HSE06+SOC run on tungsten sulfide selenide (space group P6̄m2, No. 187) finished: σcc/τ at zero doping and T = 900 K = 0.0013 ×10¹⁸ per Ω m s
r2SCAN run on Zn₃IrNi₂La₃ (space group P6̄2m, No. 189), 193Ir Mössbauer parameters finished: Mössbauer quadrupole splitting of iridium = -0.08 mm/s